{"compound": "Ir₅Pt", "space_group": "P4/mmm", "method": "r²SCAN", "formation energy from the elements [eV per atom]": 0.0}